SCAN+rVV10 predicts that RuIr<sub>4</sub>(1 1 0) surface (space group I4/m, no. 87) (4.3 Å thick) has a mean density of states in a window of roughly ±0.2 eV centred on E<sub>F</sub> of 1.892 states/eV per atom. MACE-MPA-0 (machine-learned potential) gives ScURe<sub>4</sub> (space group P6<sub>3</sub>mc, no. 186) (remark: doubtful: the cell and its end members may not have kept one structure) a ΔE<sub>mix</sub> vs. P63/mmc URe<sub>2</sub> and P63/mmc ScRe<sub>2</sub> of 105.3 meV atom⁻¹. HSE gives InGa<sub>2</sub>N<sub>2</sub>As(1 0 0) surface (space group Imm2, no. 44) (3.4 Å thick) a calculated direct band gap of 1.146 eV. PET-OMat-S (machine-learned potential) gives an Ir-for-Ru substitution (Ir<sub>Ru</sub>) in La<sub>2</sub>RuCo<sub>3</sub> (space group P6<sub>3</sub>/mmc, no. 194) (sublattice concentration 1/6) a ΔE<sub>sub</sub> of -0.98 eV. LDA predicts that NbCu<sub>2</sub>Zn<sub>3</sub>(1 1 0) surface (space group P4/mmm, no. 123) (8.0 Å thick) (remark: doubtful: it includes the strain energy of another functional's geometry) has an E<sub>surf</sub> of 2.24 J m-2. PBEsol+D4+SOC predicts that the (100) surface of Ca2AsH (space group P4/nmm) (8.7 Å film) has a conduction band minimum below the vacuum level of 1.72 eV. MACE-MPA-0 (machine-learned potential) gives Zn7S3TeSe3 (space group Cm) a modulus of rigidity (Hill average) of 26.33 GPa, an aggregate Young's modulus Y (VRH) of 68.29 GPa, a frequency of the highest optical mode at Γ in the computed cell of 296.0 cm-1, a ΔE<sub>mix</sub> vs. Imm2 Zn<sub>7</sub>S<sub>3</sub>Te<sub>4</sub> and Imm2 Zn<sub>7</sub>S<sub>3</sub>Se<sub>4</sub> of 6.871 meV atom⁻¹, a Poisson's ratio (Voigt–Reuss–Hill average) of 0.297 and a longitudinal sound velocity v<sub>l</sub> (polycrystalline) of 4.378 km s⁻¹. GGA-PBEsol predicts that ReAuGa<sub>2</sub> (space group Pmma, no. 51) has a mean density of states in a window of roughly ±0.4 eV centred on E<sub>F</sub> of 0.456 states/eV per atom.